According to PBEsol ΔSCF on r2SCAN+rVV10 geometries, a surface Hf atom (bonded to 4 F and 4 O; 2.2 Å below the adsorbate-free surface's top heavy atom) beside intact adsorbed BuSH on fluorinated monoclinic HfO2(-111), with 18.3 F per nm² (coverage 0.76 per nm²) (remark: its lab check passed, but had no case like this; the surface is metastable, as it has a lower form; its calibration, in a metal, may not carry over; a bond of the surface opens; less sure for a transition metal in a compound) has a core-level Hf 4f7/2 binding energy (from the vacuum level of the adsorbate-free surface, calibrated to one measured line) of 24.20 eV. According to PBEsol ΔSCF on r2SCAN+rVV10 geometries, a Hf atom (bonded to 4 O, and to 3 O of the surface) of intact adsorbed Hf(OiPr)4 on a-Al2O3 with OH coverage of 7.2 nm⁻² (coverage 0.45 per nm²) (remark: its lab check passed, but had no case like this; one small patch, and a learned potential made the glass; the surface is metastable, as it has a lower form; its calibration, in a metal, may not carry over; less sure for a transition metal in a compound) has a core-level Hf 4f7/2 binding energy (from the vacuum level of the adsorbate-free surface, calibrated to one measured line) of 20.85 eV.